Computed values

Formula, Space group, Method, Calculated Eg [eV]
Ag2Ga2S3Te, C2, r2SCAN, 1.33